Formula, Theory, Remark, k_hop per path along the easiest direction (T = 250 °C) [s⁻¹], k_hop per path along the easiest direction (T = 400 °C) [s⁻¹]
isolated Cu adatom on 2 ML of pseudomorphic Pd on Ru(0001), transition-state theory on PBEsol with r2SCAN+rVV10's prefactor, "not checked against measurements; the added element's arrangement is assumed; only a scale, as the barrier is under 3 kT", 1.8e+11, 3.1e+11